Computed values

Task: estimate the r2SCAN result for a Ga atom (bonded to 4 O; 2.33 Å from the defect) at interstitial H (charge -1; as a hydroxyl; nearest metals Ga at 2.3 Å, Ga at 2.4 Å, Ga at 2.4 Å, Zn at 2.7 Å and Ga at 3.1 Å) in amorphous Ga-Zn oxide (Ga:Zn = 5:1) (remark: not checked against measurements; a learned potential made the glass; metals trap two of the electrons; includes a lasting rearrangement of the glass; without the cell's charged background, about 0.2 eV higher per unit of positive charge; with the core hole its sign may differ).
Answer: initial-state Ga 1s binding-energy shift (relative to its element's mean in the defect-free film) 0.26 eV and initial-state Ga 1s binding-energy shift (relative to the same atom without the defect) 0.30 eV

Task: estimate the r2SCAN+rVV10 result for Sr/Mo-codoped HfO$_2$ in the antipolar Pbca phase, 3.12 cation% Sr and 3.12 cation% Mo (fully relaxed Hf$_{30}$SrMoO$_{64}$ supercell, one special quasi-random structure).
Answer: volume per cation site 33.10 Å³

Q: What does harmonic transition-state theory on rev-vdW-DF2 give for the bond-breaking step RuOF4* → RuF4* + O* on fluorine-precovered ruthenium (0001), 11.8 F nm⁻² (1.02 nm² cell) (remark: this method missed its lab check on clean surfaces' barriers; may be too fast, as any rise to the separated fragments isn't counted)?
A: The log10 of the forward rate constant in s⁻¹ (200 °C) is -2.5, the log10 of the forward rate constant in s⁻¹ (300 °C) is -0.4, the log10 of the forward rate constant in s⁻¹ (400 °C) is 1.1 and the log10 of the reaction probability per collision from the gas (300 °C, if the layer doesn't block it) is -14.5.

Task: estimate the HISS + transition-state theory with r2SCAN prefactors result for hydrogen interstitial (H_i) in amorphous Sn-Zn oxide with Sn:Zn = 1:1 (simulation cell of 155 atoms, sample ID 4) (remark: a learned potential made the glass; the activation energy is too high, to judge by measurements on In-Ga-Zn oxides).
Answer: activation energy of the defect's diffusivity (charge +1, 100 to 400 °C) 1.37 eV and log10 of the diffusivity's Arrhenius prefactor in cm²/s (charge +1, 100 to 400 °C) -1.3

Task: estimate the r2SCAN+rVV10 result for the band of the Ga-O stretch of O bonded to Ga and Si (mixed with the antisymmetric Si-Cl stretch of Cl bonded to Si; one mode per cell) at the reacting site before the step O-H* + O-Si(SiCl3)Cl2* → (O)2Si(SiCl3)Cl* + HCl (earlier: Si2Cl6 binds at O-H and loses Cl as HCl; SiCl3 = trichlorosilyl) on amorphous InGaZnO4 with 6.9 OH per nm² (1.2 nm² cell) (remark: not checked against measurements; one small patch, and a learned potential made the glass).
Answer: infrared intensity (per cell, field normal to the surface) 85 km/mol

Q: What does transition-state theory with Eckart tunneling on CCSD(T)//ωB97X-D3(BJ) give for the homogeneous gas-phase protolytic reaction between Al(CH$_3$)$_2$Cl and HBr producing Al(CH$_3$)$_2$Br and HCl (remark: the same calculation in ωB97M-V missed its lab check on rates; overstated, as the saddle lies below the reactants; its basis overbinds saddles with such heavy atoms, so the barrier is probably too low)?
A: The log10 of the rate constant in cm³ molecule⁻¹ s⁻¹ (100 °C, high-pressure limit) is -13.2, the log10 of the rate constant in cm³ molecule⁻¹ s⁻¹ (200 °C, high-pressure limit) is -13.2, the log10 of the rate constant in cm³ molecule⁻¹ s⁻¹ (300 °C, high-pressure limit) is -13.2 and the log10 of the rate constant in cm³ molecule⁻¹ s⁻¹ (400 °C, high-pressure limit) is -13.1.

Task: estimate the r2SCAN+rVV10 result for the reaction O-H* + O-BH2* → (O)2BH* + H2 (later ligand exchange; following O-H* + BH3 → O-BH2* + H2; the grafted B is bonded to one O and one OH of the surface) on amorphous SiO2 with 4.1 OH per nm² (1.45 nm² cell) (remark: this method missed its lab check on barriers; one patch of a glass that a learned potential made).
Answer: activation barrier 1.03 eV and reverse barrier (from the adsorbed products) 1.99 eV

Q: What does r2SCAN give for a recoiling W atom in WS$_2$ (2H, atom with 6 S neighbours, 150-atom supercell, 0 K, lattice constants from r2SCAN+rVV10, PKA direction ≈3° from [10$\bar{1}$0], 65° from the direction to a bonded neighbour, path passing 1.4 Å from the W atom 2.8 Å along it, one MD run with a 35.7 eV PKA) (remark: not checked against measurements)?
A: The potential energy over the perfect crystal's (at the trajectory's highest frame) is 28.25 eV.

Q: What does HSE06 on r2SCAN geometries give for an O atom (bonded to 2 In and 1 Ga at 1.82 to 2.17 Å) in indium gallium oxide (amorphous, 1 In per 2 Ga) (defect-free quenched configuration #3) (remark: such values missed their lab check; a learned potential made the glass)?
A: The quadrupole coupling C_Q of ¹⁷O is 4.61 MHz.

Q: What does HSE06 on r2SCAN geometries give for a Zn atom (with a share of the trapped electrons; neighbours O at 1.98, 2.02 and 2.11 Å; nearest metal In at 2.62 Å; 1.27 Å from the defect) at an O vacancy (charge 0; the missing O was bonded to 2 In and 1 Zn; nearest metals Zn at 1.3 Å, In at 2.1 Å, In at 2.2 Å, Ga at 2.9 Å and Ga at 3.0 Å) in amorphous In-Ga-Zn oxide (In:Ga:Zn = 2:1:3) (remark: such values missed their lab check; a learned potential made the glass)?
A: The quadrupole coupling C_Q of ⁶⁷Zn is 20.2 MHz and the field-gradient asymmetry η is 0.73.

Q: What does HSE06 give for a scandium-on-silicon substitution in sinoite (Si$_2$N$_2$O) (total spin moment of 1 μB in the 0 charge state and 0 μB in the -1 charge state) (remark: such values missed their lab check)?
A: The effective phonon energy (charge 0, along the 0/-1 configuration coordinate) is 36 meV, the relaxation energy (charge -1, from the geometry of charge 0) is 1.14 eV, the Huang Rhys factor (charge -1, from the geometry of charge 0) is 21, the effective phonon energy (charge -1, along the 0/-1 configuration coordinate) is 46 meV and the emission width at 0 K (electron capture at charge 0) is 0.63 eV.

Q: What does r2SCAN+rVV10 give for an O vacancy near the SiO$_2$/GaN interface, polar faces of GaN (1.1 Å into the amorphous SiO2 from interface 2, the N face, (000-1), of GaN against SiO2, total charge 0, reaction: Si-Si + H2 → Si-H + H-Si) (remark: one path at one site in one model; not checked against measurements)?
A: The energy of the initial state relative to the neutral site alone and H2 in the gas is -0.11 eV, the energy of the transition state relative to the neutral site alone and H2 in the gas is 2.34 eV and the energy of the final state relative to the neutral site alone and H2 in the gas is 0.56 eV.

Q: What does r2SCAN give for a Ga atom (bonded to 5 O at 1.89 to 2.02 Å) in a-InGaZnO (In:Ga:Zn = 2:3:1) (defect-free quenched configuration #3) (remark: such values missed their lab check; a learned potential made the glass)?
A: The quadrupole coupling C_Q of ⁷¹Ga is 15.0 MHz and the field-gradient asymmetry η is 0.52.

Q: What does PBEsol on HSE06 geometries give for an aluminum-on-titanium substitution paired with a nitrogen-on-oxygen substitution in anatase TiO$_2$ (charge +1, spin 1/2, about Cs symmetry, nucleus: Al with 4 O at 1.77 to 1.89 Å and 1 N at 1.88 Å, part of the defect, 1.88 Å from the atom with the most spin) (remark: the isotropic part lacks core polarization)?
A: The isotropic ²⁷Al hyperfine coupling a is -19.6 MHz and the axial ²⁷Al hyperfine coupling b (A∥ = a + 2b) is 0.77 MHz.

Task: estimate the PBE0-D3(BJ)/SMD//B3LYP-D4 result for the aqueous Si-Si bond oxidation reaction SiH(SiH$_3$)(OH)-SiH$_3$ + H$_2$SO$_5$ (cluster model of silicon) (3 extra waters included explicitly, relative to the preassociated etchant at 1 M, multistep oxidation path) (remark: this method missed its lab check).
Answer: Gibbs energy barrier at 25 °C (largest rise from the reactants or any minimum reached first) 77.8 kJ/mol and log10 of the Eyring rate per bond in s⁻¹ (25 °C, 1 mol/L of preassociated etchant) -0.8

Q: What does binary-encounter-Bethe (BEB) theory on G0W0 levels//ωB97X-D3(BJ) give for gaseous Mo(C2H4)(CO)5 (name: pentacarbonyl(ethylene)molybdenum) (remark: not checked against measurements)?
A: The electron-impact ionization rate coefficient (Maxwellian electrons, kT = 2 eV) is 1.2e-15 m³/s, the electron-impact ionization rate coefficient (Maxwellian electrons, kT = 3 eV) is 6.8e-15 m³/s, the electron-impact ionization rate coefficient (Maxwellian electrons, kT = 5 eV) is 3.7e-14 m³/s and the electron-impact ionization rate coefficient (Maxwellian electrons, kT = 10 eV) is 1.8e-13 m³/s.

Q: What does r2SCAN+rVV10 give for one HF molecule in amorphous Si$_{44}$O$_{66}$ cell representing SiOₓ at x = 1.5 (solute at rest in its lowest-energy site in one amorphous cell, centred 2.68 Å from the nearest atom of the solute-free host, minimum solute–host separation r(H–O) = 1.73 Å) (remark: the glass is a bond-switching model)?
A: The harmonic wavenumber of the guest with the glass held still (highest mode) is 3560 cm-1, the harmonic wavenumber of the guest with the glass held still (2nd highest mode) is 710 cm-1, the harmonic wavenumber of the guest with the glass held still (3rd highest mode) is 610 cm-1, the harmonic wavenumber of the guest with the glass held still (4th highest mode) is 180 cm-1, the harmonic wavenumber of the guest with the glass held still (5th highest mode) is 90 cm-1 and the harmonic wavenumber of the guest with the glass held still (6th highest mode) is 80 cm-1.

Q: What does r2SCAN+rVV10 on rev-vdW-DF2 geometries give for an ordered monolayer of the alcohol C18H38O (R-OH → RO* + ½ H2, R = octadecyl) on bare Cu(100) (remark: this kind of calculation missed its lab check)?
A: The packing density with the lowest energy per molecule (out of 3.94, 4.51 and 5.26) is 5.26 molecules/nm².

Task: estimate the PBEsol on HSE06 geometries result for the iridium interstitial in alpha-GaN (charge 0, spin 1/2, about Cs symmetry, nucleus: N with 4 Ga at 1.91 to 2.06 Å and 1 Ir at 2.44 Å, 2.44 Å from the atom with the most spin).
Answer: isotropic ¹⁴N hyperfine coupling a 1.38 MHz, axial ¹⁴N hyperfine coupling b (A∥ = a + 2b) 2.69 MHz, quadrupole coupling eQVzz/h of ¹⁴N -0.69 MHz and net spin on the atom (in its Voronoi cell) 0.054 electrons

Q: What does G0W0 from r2SCAN + r2SCAN relaxation energies give for the titanium interstitial in InAl$_3$P$_4$ [P$\bar{4}$3m, cubic] (ordered phase of the alloy) (remark: a lower state may be missing; less sure for a partly filled d or f shell; a charge may not be stable; an unsure finite-size correction; the host's gap may be too narrow; not converged with the cell's size; not checked against measurements)?
A: The transition level above valence band (+4/+3) is 0.35 eV.

Task: estimate the RPBE//rev-vdW-DF2 result for the elementary step Ni(CH$_2$CHCH$_2$)$_2$* → Ni(CH$_2$CHCH$_2$)* + CH$_2$CHCH$_2$* on NiSi(111) (Ni/Si termination) precovered with 5.2 CH$_3$ per nm² (1.16 nm² of surface per periodic cell) (remark: the saddle has no imaginary mode on a rigid slab; the surface itself rearranges; the layer rearranges into a higher form than its reference, and a lower one may exist; getting through the layer probably has a higher barrier; the saddle is mainly another motion than the bond's breaking; it binds differently on the clean surface).
Answer: energy of the transition state less that on the clean surface, both relative to the gas 3.40 eV

Q: What does binary-encounter-Bethe (BEB) theory on G0W0 levels//ωB97X-D3(BJ) give for gaseous SrH (name: strontium monohydride) (remark: not checked against measurements)?
A: The total electron-impact ionization cross section at 50 eV is 7.03 Å², the total electron-impact ionization cross section at 70 eV is 6.16 Å², the total electron-impact ionization cross section at 100 eV is 5.13 Å², the total electron-impact ionization cross section at 200 eV is 3.31 Å², the total electron-impact ionization cross section at 500 eV is 1.67 Å² and the total electron-impact ionization cross section at 1000 eV is 0.949 Å².

Task: estimate the rev-vdW-DF2 result for an ordered monolayer of the carboxylic acid C8H8O2 (R-COOH → RCOO* + ½ H2, R = benzyl) on clean (100) facet of TiN (Γ = 4.48 molecules nm⁻², 2/cell) (remark: this kind of calculation missed its lab check; such tilts were far too large).
Answer: mean tilt of the tails from the surface normal 42 degrees

Task: estimate the r2SCAN-D4/SMD//B3LYP-D4 result for the aqueous cleavage of the Ge-Ge bond of GeH3-GeH3 (a cluster model of germanium) by HF2⁻ with NH4⁺ (3 further explicit waters, etchant at 1 mol/L, its parts already together, direct path with no adduct) (remark: this method missed its lab check; the change with temperature is unreliable; ωB97M-V's barriers for Ge and SiGe are far above those from measured etch rates).
Answer: log10 of the Eyring rate per bond in s⁻¹ (80 °C, 1 mol/L of preassociated etchant) -9.6

Q: What does HSE06 on r2SCAN geometries give for a Zn atom (bonded to 4 O at 1.95 to 2.09 Å) (the higher in coupling of 2 such) in amorphous Ga-Zn oxide (Ga:Zn = 1:5) (defect-free, quenched sample 6) (remark: such values missed their lab check; a learned potential made the glass)?
A: The quadrupole coupling C_Q of ⁶⁷Zn is 40.6 MHz.

Q: What does PBE0-D3(BJ)/SMD//B3LYP-D4 give for the aqueous reaction Ga(OH)$_2$(H$_2$O)-OSi(OH)$_3$ + HCl (Ga–O cleavage, Ga silicate cluster model) (3 additional explicit water molecules, 1 M preassociated etchant, incoming ligand binds to the metal first) (remark: this method missed its lab check; includes the metal's uptake of water; the metal may hold too few waters; forms with a further bridge, which can be much lower, were left out)?
A: The Gibbs energy of the reactant complex relative to the separated reactants (25 °C) is -23.5 kJ/mol.

Task: estimate the G0W0@ωB97X-D3(BJ)//ωB97X-D3(BJ) result for gaseous IrH(CO)2 (name: dicarbonylhydridoiridium) (remark: not checked against measurements).
Answer: binding energy of occupied level 1 (counted from the highest, with levels of like energy grouped) 8.3 eV, binding energy of occupied level 2 (counted from the highest, with levels of like energy grouped) 8.8 eV, binding energy of occupied level 3 (counted from the highest, with levels of like energy grouped) 9.2 eV, binding energy of occupied level 4 (counted from the highest, with levels of like energy grouped) 10.1 eV, binding energy of occupied level 5 (counted from the highest, with levels of like energy grouped) 13.1 eV and binding energy of occupied level 6 (counted from the highest, with levels of like energy grouped) 14.9 eV

Q: What does PBEsol give for a single Ag adatom on W(110) under 1.5% of biaxial tension (remark: the same calculation in r2SCAN+rVV10 missed its lab check on metal adatoms)?
A: The adsorption energy from the free atom (negative if bound) is -3.152 eV.

Task: estimate the DD-RSH-CAM result for a gadolinium-on-antimony substitution in BiSbTe$_3$ [P2/m, monoclinic] (ordered phase of the alloy).
Answer: distance from the Gd atom to its nearest neighbour, Te (charge 0) 3.12 Å and displacement of the Gd atom from the lattice site (charge 0) 0.09 Å

Task: estimate the ωB97M-V/SMD//B3LYP-D4 result for the aqueous-phase Ge–Ge cleavage reaction of GeH$_2$(GeH$_3$)-GeH$_3$ (a cluster model for Ge) with F⁻ (explicit solvation by 2 extra waters, 1 molar etchant, direct channel, not via an adduct) (remark: this method missed its lab check; no saddle was found, so a constrained structure stands in for it; in ωB97M-V/SMD it lies below a neighboring minimum, so is no barrier from that side).
Answer: Gibbs energy of the first transition state relative to the separated reactants (Ge-F forms and Ge-Ge breaks, 25 °C) 119.3 kJ/mol

Task: estimate the r2SCAN ΔSCF on r2SCAN+rVV10 geometries result for a surface Hf atom (bonded to 5 O, and to Cl of the adsorbate; 0.8 Å below the adsorbate-free surface's top heavy atom; one of 2 alike) beside intact adsorbed TiCl4 on bare monoclinic HfO2(001) (coverage 0.95 per nm²) (remark: its lab check passed, but had no case like this; the surface is metastable, as it has a lower form; at best metastable, as a reacted form is lower; less sure for a transition metal in a compound).
Answer: core-level Hf 4f7/2 binding-energy shift (relative to the substrate's own line) -0.05 eV, initial-state part of the Hf 4f7/2 shift (relative to the substrate's own line) -0.14 eV and final-state (screening) part of the Hf 4f7/2 shift (relative to the substrate's own line) 0.09 eV

Q: What does PBEsol with a finer k-mesh on r2SCAN+rVV10 geometries give for a Pca2_1 Hf$_{0.5}$Zr$_{0.5}$O$_2$(111) ferroelectric capacitor with Pt(111) electrodes under short-circuit boundary conditions (6 cation planes thick, ordered alloy, fcc Pt strained to fit the film, abrupt single-domain model, polarization counted from cubic fluorite, with Ta in place of all the outermost cations and 1/2 O added for each outermost cation at its top interface, polarized away from the top interface) (remark: the same calculation in HSE06 missed its lab check; an electrode reconstructed)?
A: The electron barrier (interface that the polarization points away from) is 1.58 eV, the electron barrier (interface that the polarization points toward) is 2.06 eV, the hole barrier (interface that the polarization points away from) is 2.40 eV and the hole barrier (interface that the polarization points toward) is 1.92 eV.